When Li4Zn2GaSbS8 [C2] is calculated with r²SCAN+rVV10, the E_f is -1.00 eV per atom.

We ran a fit to the RPA's screening (on r²SCAN's bands) on Sr₂Mg₃Se₅ [#166] and found that its range-separation parameter μ is 1.22 Å⁻¹.

When Ni₃Al₄O₉ [#12] is calculated with DFT (r2SCAN), the density is 4.79 g cm⁻³, the energy above the lowest-energy combination of other phases is 34 meV/atom and the atomisation energy per atom is 5.85 eV per atom.

When ZrRuTe [F-43m] is calculated with derived from r²SCAN, and from the RPA on the lowest face (on RPBE's orbitals, with r²SCAN's relaxation), the KIc (Griffith, RPA) is 0.75 MPa √m.